Simulation summary

Crystal, Symmetry, Method, Remark, Formation energy referenced to the Pm-3m phases of SrPb₃ and SrSn₃ [meV/atom]
SrSn₂Pb, #123, GGA-PBE, doubtful: the cell and its end members may not have kept one structure, 4.878